Computed values

Compound & Space group & Case & Theory & Mean atomic volume [Å^3/atom] \\
\hline
ordered Ta0.25Nb0.75Mo & Pmmm, no. 47 & uniaxial [010] strain of +1.6% & optB88-vdW & 17.0 \\
InAl2P3 & I-4m2, no. 119 & at p = 2 GPa & PET-OMAD-S (machine-learned potential) & 21.4 \\
chalcopyrite CdGeAs2 & - & uniaxial [110] strain of -1.5% & HSE06 & 25.2 \\
PbSi5C2 & Amm2 & - & r2SCAN & 16.5 \\